Simulation summary

15R-ZnS; MACE-MPA-0+D3(BJ) (machine-learned potential); ΔE<sub>f</sub>: -0.87 eV per atom [lab value: ZnS (phase not stated): formation enthalpy = -205.98 kJ/mol (298.15 K)]
L12 Ag<sub>3</sub>In; LDA; density of states N(E) averaged over approximately E<sub>F</sub> ± 0.4 eV: 0.312 states/eV per atom
ZrGe<sub>2</sub> (010) surface (No. 63), 22.3 Å thin film; PBE (remark: doubtful: it includes the strain energy of another functional's geometry); E<sub>surf</sub>: 1.20 J m⁻²
PbCl2-type ThS2 (Pnma), As substituting for S (12-fold site), 1 in 16; HSE03 (remark: doubtful); calculated width of the largest electronic gap close to E<sub>F</sub>: 0.918 eV; net spin magnetization integrated over the cell: 0.000 μB; largest on-site spin moment: 0.000 μB
ordered In<sub>0.5</sub>Al<sub>0.375</sub>Ga<sub>0.125</sub>Se<sub>0.5</sub>Te<sub>0.5</sub>, two-dimensional crystal; PBE; ⟨d<sub>NN</sub>⟩: 2.642 Å; separation of the outermost nuclei along the surface normal: 5.249 Å; cell length a: 8.141 Å; average distance between Ga and its 4 nearest neighbours: 2.641 Å; average distance between Al and its 4 nearest neighbours: 2.580 Å
ordered TlGaSe<sub>1.5</sub>Te<sub>0.5</sub> (No. 156); PBE+D3(BJ); cell length a: 4.020 Å; lattice parameter c: 16.33 Å
Al4HfTiO10 (Amm2), N substituting for O (next to 2 Al and 2 Hf), 5% N; PBEsol; net spin magnetization integrated over the cell: 0.998 μB; largest on-site spin moment: 0.423 μB
InGa<sub>4</sub>AlSb<sub>6</sub> (No. 156), Ge incorporated on the Ga sublattice (site 3 of 4), 1/12 substitution; PBEsol; calculated highest occupied to lowest unoccupied eigenvalue gap: 0.000 eV